Mo thermal ALD on Mo(110) with Mo(C₆H₆)₂ as the precursor and N₂H₄ as the co-reactant, doses: 10 Pa for 2 s then 100 Pa for 10 s, with 5 s purges by a mean-field microkinetic model on r²SCAN+rVV10//rev-vdW-DF2 (worse than guessing on published processes) (remark: this model missed its lab check; the model has no sink for the precursor's carbon, so any that stays limits growth; saturation is unsure, as dense layers rebuild the surface; no growth of Mo, with solid MoN favoured; that may be false, as this functional puts deposition too far uphill) => net areal density of Mo atoms added per cycle at 200 °C 0.00 atoms/nm²
thermal ALD of MoSi2 on Si-terminated tetragonal MoSi2(112) from MoCl5, then Si2H6, doses: 10 Pa for 2 s then 100 Pa for 10 s, with 5 s purges by a mean-field microkinetic model on rev-vdW-DF2 (worse than guessing on published processes) (remark: this model missed its lab check; some by-products' volatility is assumed; saturation is unsure, as dense layers rebuild the surface; no growth of MoSi2, with solid MoCl2 favoured; that may be false, as this functional puts deposition too far uphill; not yet steady) => net areal density of Mo atoms added per cycle at 100 °C 0.00 atoms/nm², net areal density of Si atoms added per cycle at 100 °C -0.013 atoms/nm²
thermal ALD of Mo3Si on Si-terminated Mo3Si(110) from Mo((CH3)3CN)2(N(CH3)2)2, then SiH4, then H2, doses: 10 Pa for 2 s then 100 Pa for 10 s then 100 Pa for 10 s, with 5 s purges by a mean-field microkinetic model on rev-vdW-DF2 (worse than guessing on published processes) (remark: this model missed its lab check; growth from the precursor alone may be false; the model has no sink for the precursor's carbon, so any that stays limits growth; saturation is unsure, as dense layers rebuild the surface; unlimited, CVD-like growth from an endless supply of gas, off the film's composition, with solid Si3N4 favoured; the precursor alone deposits more if its residues can form a compound) => net areal density of Mo atoms added per cycle at 300 °C 4.1 atoms/nm², net areal density of Si atoms added per cycle at 300 °C 8.2 atoms/nm²